When TeSe2 (space group #5) (under uniaxial strain of -1.6% in the [010] direction) is calculated with HSE06+D3 (remark: doubtful: the k-points may have missed a band edge, or a crossing of bands), the calculated band gap is 1.61 eV.
We ran GAM on Ag2GeTe2S (space group #36) (P = 3 GPa) (remark: without LO-TO splitting) and found that its highest zone-center phonon frequency is 316 cm-1.
When Li2TlI3 (space group P-4m2) (at 4 GPa) is calculated with vdW-DF3-opt1, the calculated band gap is 2.29 eV.
When MgPbSn2Te4 (space group #10) (+3% equibiaxial strain in (001)) is calculated with PET-MAD-S 1.6 (machine-learned potential), the energy relative to the unstrained cell is 10.17 meV/atom and the mean in-plane stress, positive in tension is 1.712 GPa.
When W4Si3Ge5 (space group Imm2) (at 15 GPa) is calculated with PET-OMAD-S (machine-learned potential) (remark: without LO-TO splitting), the highest zone-center phonon frequency is 390 cm-1.
We ran r2SCAN meta-GGA on SrMgAu2Sn2 (space group P-3m1) (remark: without LO-TO splitting) and found that its highest zone-center phonon frequency is 191 cm-1.
When Cd5S2Se3 (space group #166) is calculated with r2SCAN meta-GGA, the volume is 21.9 Å³/atom.
We ran HSE12s on Ba2IrH5 (space group #107) (same cell size and shape as Sr2IrH5) and found that its calculated band gap is 0.73 eV.
When Au2SiBi2 (space group #11) is calculated with DFT (PBEsol), the volume is 24.1 Å³/atom.
When AuAsS (space group Pnma) is calculated with DFT (PBEsol), the volume is 22.3 Å³/atom.
We ran HSE06 hybrid DFT on Ga4SnAs2Se (space group I-42m) and found that its calculated band gap is 0.82 eV.
We ran DFT (PBEsol) on HfTiZn2 (space group #99) and found that its bulk modulus is 113 GPa.
We ran HSE06 hybrid DFT on Ga2InNSbAs (space group Cm) and found that its volume is 21.6 Å³/atom.
When Mo5RuPtAl (space group #25) is calculated with r2SCAN meta-GGA, the volume is 15.1 Å³/atom.
We ran DFT (PBEsol) on Al3P2N (space group P-4m2) and found that its mean electron effective mass is 0.35 m_e.
We ran r2SCAN meta-GGA on BaSn2O3 (space group C2/c) (+2.25% shear strain between [001] and [010]) and found that its mean distance to the nearest neighbour is 2.160 Å, its shortest distance from Ba to its first shell of neighbours is 2.623 Å and its longest distance from Ba to its first shell of neighbours is 2.717 Å.